DFT results

According to DFT-PBEsol, Al$_2$InP$_3$ (space group I-4m2) has a volume of 22 Å3/atom.

According to DFT-PBEsol, CuPt-ordered InGaP2 (space group R3m) has a volume of 23 Å3/atom.

At the DFT-PBEsol level, AlGa$_2$InSc$_4$N$_8$ (space group Cm) shows a volume of 11 Å3/atom.

According to PET-OMAD-S (machine-learned potential), AgCu2Sn2 (space group C2/m) has a volume of 18 Å3/atom.